First-principles data

* α-cristobalite SiO2(101) with 4.9 single Si-OH groups per nm², reaction O-GaMe2* + NH3 → O-GaMe(NH2)* + CH4 (co-reactant's ligand exchange; following O-H* + GaMe3 → O-GaMe2* + CH4; the grafted Ga is bonded to one O and one OH of the surface), 1.63 nm² supercell: RPBE//r2SCAN+rVV10 (remark: not checked against measurements) adsorption energy before reaction, E(adsorbed) − E(separated) -0.75 eV, E_rxn (separated products vs. separated reactants) -0.51 eV, energy change from the separated reactants to the separated products, at the energetically preferred site found -0.73 eV, reaction energy ΔE, separated reactants → adsorbed products (before desorption) -0.39 eV, E_des of the gaseous product -0.12 eV
* H-covered Si(001)-2×1 with unrebonded SB steps, reaction SiHCl3(g) + H* → SiHCl2* + HCl(g) (exchange with a surface group; the two bonds swap partners) at a surface Si atom at a step's edge, 4.73 nm² supercell: HSE06-D3(BJ)//r2SCAN+rVV10 (remark: not checked against measurements) adsorption energy before reaction, E(adsorbed) − E(separated) -0.45 eV, E_rxn (separated products vs. separated reactants) 0.58 eV, reaction energy ΔE, separated reactants → adsorbed products (before desorption) 0.34 eV, E_des of the gaseous product 0.24 eV
* otherwise H-covered Si0.5Ge0.5(001)-2×1, reaction Si2H6(g) → SiH3* + SiH3* (dissociative adsorption) at the two atoms of one dimer (bare Si and bare Si), 2.46 nm² cell: HSE06-D3(BJ)//r2SCAN+rVV10 (remark: not checked against measurements; one random arrangement of the alloy) adsorption energy before reaction, E(adsorbed) − E(separated) -0.63 eV, E_rxn (product vs. separated reactants) -2.82 eV